Calculated properties

| crystal | space group | functional | shear modulus μ [GPa] | Young's modulus [GPa] |
|---|---|---|---|---|
| Ba2SrSi4 | P42/mnm | r2SCAN | 22 | 55 |